DFT results

Fe₅CoMn₆ in Immm by PET-OMat-S (machine-learned potential) (remark: without LO-TO splitting) => top zone-centre optical mode 259 cm⁻¹
Cu₂HfSSe₂ in C2/m by BEEF-vdW => calculated band gap Eg 0.78 eV
TaTi2C2 in P63/mmc by PBEsol => electronic density of states near the Fermi level (within about 0.2 eV) 0.633 states/eV per atom
InSnBi in I4mm by PBEsol => mean atomic volume 27.6 Å³ per atom
Y2Ru3Cu in R-3m by HSE06 (remark: doubtful: it includes the strain energy of another functional's geometry) => heat of formation -0.31 eV atom⁻¹
Ru6Al5Ge in Cmmm by mBEEF (remark: doubtful: it includes the strain energy of another functional's geometry) => heat of formation -0.78 eV atom⁻¹
Au₅Si₃ in P4/mmm by MACE-MPA-0 (machine-learned potential) => mean atomic volume 17.5 Å³ per atom
C₁₄H₂₄Si₂ in C2/m by LDA => calculated band gap Eg 4.55 eV
KCdFBrCl in Cm by AM05 (remark: doubtful: it includes the strain energy of another functional's geometry) => configurational energy relative to the ordered Pm structure containing 57% unlike pairs -2.622 meV/atom
Fe₂CdSi in P4/mmm by MACE-MPA-0 (machine-learned potential) => heat of formation -0.01 eV atom⁻¹
SrB₂PbSe₆ in R-3 by r2SCAN => ρ 4.670 g/cm^3, mean nearest-neighbour distance 2.147 Å, lattice parameter along the a axis 6.582 Å, lattice parameter c 22.46 Å, average distance from the Se site to the atoms in its nearest-neighbour shell 1.935 Å
InSe in I4/mmm, (001) biaxial strain, ε∥ = +1%, ε⊥ = 0 by r2SCAN => electronic density of states near the Fermi level (within about 0.2 eV) 0.044 states/eV per atom, energy relative to the unstrained structure 1.701 meV/atom, average in-plane stress (tensile positive) 1.183 GPa